Calculated properties

formula  symmetry  method  mixing energy relative to La2YIn3S6 and La2YIn3Se6 in the C2/m structure [meV per atom]
In3YLa2SeS5  Cm  SevenNet-l3i5 (machine-learned potential)  -3.721